FePt<sub>4</sub>Zn [P4/mmm] by r²SCAN → magnetic moment per atom 0.67 μ_B/atom
Mg<sub>3</sub>HfRh<sub>8</sub> [P3m1] by PBEsol → density of states within about 0.4 eV of the Fermi energy 0.727 states/eV per atom